DFT results

- TaCuK2Se4 (Fddd, #70): DD-RSH-CAM with spin-orbit coupling calculated excess of the least direct gap over the band gap by DD-RSH-CAM 0.07 eV
- CoGa2 (P4/mmm), (101) surface: DFT (r2SCAN) work function 4.49 eV